When rhombohedral NbAgS2 [No. 160] (carriers: both) is calculated with HSE06, the smallest HSE06-calculated vertical energy distance from the hole band to the next band near the VB edge is 2.37 eV, the electron–hole directional contrast (HSE06) is 2.6 and the HSE06 mean effective mass m* of the heavier charge carrier is 0.63 mₑ.
When tetragonal Pb2TlBr5 [No. 140] (carriers: holes) is calculated with HSE06, the smallest HSE06-calculated vertical energy distance from the hole band to the next band near the VB edge is 0.05 eV.
We ran HSE06 on trigonal Cd3Te2S [No. 157] (carriers: both) and found that its smallest HSE06-calculated vertical energy distance from the hole band to the next band near the VB edge is 0.28 eV and its HSE06 mean effective mass m* of the heavier charge carrier is 0.36 mₑ.
When TlSbSe2 [C2/c] (carriers: both) is calculated with HSE06, the smallest HSE06-calculated vertical energy distance from the hole band to the next band near the VB edge is 0.06 eV and the maximum HSE06 carrier effective mass (electron or hole, any direction) is 7.79 mₑ.